First-principles data

formula  space group  system  method  remark  result
Sc2TeSe (11-20)  #194  7.8 Å film  r²SCAN  -  density of states within about 0.4 eV of the Fermi level 0.778 states/eV per atom
Pb2TiNbO6  #123  Bi_Pb, 1 in 8  OFR2  -  density of states within about 0.4 eV of the Fermi level 0.336 states/eV per atom
CaLa  -  slab cut parallel to the (110) plane, about 10 Å thick ({100} on the underlying cubic axes), with Li for the outermost Ca  GGA-PBEsol  -  work function 2.92 eV
Ti2RhC  R-3m  B substituting for C, 1 in 7  r2SCAN+SOC  -  density of states within about 0.4 eV of the Fermi level 0.649 states/eV per atom
HgZn2S3 (11-20)  #156  7.8 Å film  HSE  -  surface energy 0.30 J/m2
Ca3Pd2In3Ge  P-62m  -  SevenNet-0 (machine-learned potential)  -  shear modulus (Hill average) 14.43 GPa; Young's modulus (Hill average) 39.85 GPa; elastic constant C11 84.49 GPa; elastic constant C12 48.73 GPa; elastic constant C13 50.03 GPa; elastic constant C33 53.89 GPa
HfZr3Cl8  Cm  -  LMBJ  -  computed band gap 1.09 eV
FeCoNi4  #156  Ru_Fe, 11.1% Ru  r2SCAN+rVV10  -  density of states within about 0.4 eV of the Fermi level 1.039 states/eV per atom; spin polarisation near the Fermi level -69.94 %; net spin moment of the cell 65.88 μB; largest spin moment on one atom 2.884 μB
ZrTiSi  #157  Vac_Zr^0, 27-atom cell  GGA-PBEsol  -  density of states within about 0.4 eV of the Fermi level 0.842 states/eV per atom
Ag2CdZn3Ga2S8  #1  Te_S (site 2 of 8), 1 in 16  DFT-LDA  doubtful: it includes the strain energy of another functional's geometry  substitution energy 1.18 eV
GeSiS3  #14  atomically thin sheet, 1 layer  HSE  -  electron affinity 3.08 eV
MgCu2In (110)  #225  8.9 Å film  r2SCAN+SOC  doubtful  density of states within about 0.2 eV of the Fermi level 0.293 states/eV per atom